## AgAlS2O8 (space group C2/m)
r2SCAN results
V/N: 12.0 Å3/atom